ωB97M-V//ωB97X-D3(BJ) run on gas-phase dissociative electron attachment e⁻ + WCpH2 → WCpH⁻ + H (remark: not checked against measurements; unsure, as CCSD(T) disagrees; a ground state's spin is unsure) finished: thermochemical threshold energy at 0 K = 2.34 eV